DFT results

ScMgPdIn in F-43m by r2SCAN -> absorption cross section per unit volume of a small sphere in water from 400 to 700 nm 14 μm²/μm³, absorption cross section per unit volume of a small sphere in water from 700 to 1350 nm 3.0 μm²/μm³
intermetallic Ti₄Ni₂Al₅ in P2/m, #10 by r2SCAN -> absorption cross section per unit volume of a small sphere in water from 400 to 700 nm 15 μm²/μm³, absorption cross section per unit volume of a small sphere in water from 700 to 1350 nm 4.3 μm²/μm³